Computed values

Calculations on InTe2 [#205] with MS-B86bl (remark: doubtful: it includes the strain energy of another functional's geometry) yield an energy difference ΔE with respect to the Cmcm phase of 67.48 meV/atom.
Calculations on BrI [#194] with RPA@r²SCAN (remark: doubtful: it includes the strain energy of another functional's geometry) yield an energy difference ΔE with respect to the Cmcm phase of 534.0 meV/atom.